Simulation summary

crystal	space group	functional	remark	result	experiment
Sc2CF2	R-3m	DD-r2SCANH	-	calculated bandgap 2.17 eV	-
KLaO₂	R-3m	PBE	-	heat of formation -2.63 eV atom⁻¹	-
TaWSe₄	Pm	r2SCAN+rVV10	-	ρ 8.83 g cm⁻³; decomposition energy ΔEd (compound minus competing phases) 0 meV/atom; crystal binding energy relative to isolated atoms 5.37 eV atom⁻¹; DOS(EF) 0.08 per eV per atom	W0.50Ta0.50Se2 (alloy, CdCl2 type, R-3m): density 8.999 g/cm³ (powder, X-ray density)
Sc₂Co₂Sn	P4/mbm	r²SCAN	the magnetic order is undecided	largest site-resolved magnetic moment 1.45 μB; saturation magnetization 0.00 T; spin polarization ratio at the Fermi energy (absolute value) 0.0 %; lowest energy among non-FM spin configurations, referenced to FM -2 meV per magnetic atom	-
manganese monoselenide	P-43m	r2SCAN+rVV10	-	energy gain of noncollinear order over the lowest collinear state 0.0 meV per magnetic atom; energy gain of noncollinear order at fixed geometry 0.0 meV per magnetic atom; energy gain of noncoplanar order over the lowest coplanar or collinear state 0.0 meV per magnetic atom; energy gain ΔE of the lowest spin order identified, collinear or noncollinear, vs. the candidate's own order 0.0 meV per magnetic atom; net magnetic moment per magnetic atom with unconstrained spin directions 2.50 μB; net magnetization after relaxing the spin orientations 0.58 T	-
ordered Rb₀.₄Na₀.₆N₃	C2/m	r²SCAN	-	calculated minimum direct band gap 4.66 eV	-
LiVBr₄	P2₁/c	r2SCAN+U+rVV10	-	V/N 24.3 Å3/atom	-
CeNi₅As₃	Cmcm	r²SCAN	-	ρ 8.31 g cm⁻³; decomposition energy ΔEd (compound minus competing phases) -25 meV/atom; DOS(EF) 0.75 per eV per atom	-
PaIr	Cmcm	r²SCAN	-	ρ 16.30 g cm⁻³; decomposition energy ΔEd (compound minus competing phases) -178 meV/atom; crystal binding energy relative to isolated atoms 7.72 eV atom⁻¹; DOS(EF) 1.14 per eV per atom	-
Cd₂TaO₃(BO₃)	Cmcm	r²SCAN	-	V/N 12.3 Å3/atom	-
NaYNiRuO₆	P2₁	r2SCAN+U	-	heat of formation -2.00 eV atom⁻¹	-
ScPt	P6₃/mmc	PBE	-	net spin moment 0.00 μB/atom	-
NaMn₄AsS₃	Pmm2	r²SCAN	-	heat of formation -0.91 eV atom⁻¹	-
VCrAs₂	Pnnm	r²SCAN	-	heat of formation -0.52 eV atom⁻¹	-
SrCaCo4As4	Cmmm	r²SCAN	-	largest site-resolved magnetic moment 0.77 μB; saturation magnetization 0.20 T; spin polarization ratio at the Fermi energy (absolute value) 22 %; lowest energy among non-FM spin configurations, referenced to FM 2 meV per magnetic atom	-
TaRuP	Pnma	r²SCAN	-	bulk elastic modulus 285 GPa	-